Computed values

compound & space group & theory & formation energy from the elements [eV atom⁻¹] \\
\hline
AuW$_2$Ti & P4/nmm & r2SCAN & -0.24 \\
AuPdSr$_2$ & Amm2 & r2SCAN & -0.73 \\
Sn$_4$NiTe$_2$ & P-3m1 & r2SCAN & -0.09 \\
Al$_3$GaMg$_4$Na$_4$H$_{24}$ & P-31c & r2SCAN & -0.19 \\
ZnMg$_2$ & Ibam & r2SCAN & -0.08 \\
Al$_2$HgLi$_2$S$_5$ & C2 & r2SCAN & -1.20 \\
Ti$_2$Th$_2$La$_2$RbCsO$_{12}$ & Pmma & r2SCAN & -3.48 \\
Be$_3$Cu$_2$Pd & P-3m1 & r2SCAN+rVV10 & -0.24 \\
Sn$_5$Ni$_4$CoZr$_3$Sc$_2$ & C2 & r2SCAN & -0.64 \\
Sc$_2$GeSe & R-3m & r2SCAN & -1.42 \\
ReRbO$_3$S & P2$_1$/c & r2SCAN & -1.69 \\
HfRuIn & I4mm & r2SCAN & -0.47 \\